{"formula": "CaO7P2Pt", "sg": "Imma", "xc": "DFT-r2SCAN", "highest polar longitudinal frequency [cm-1]": 1287}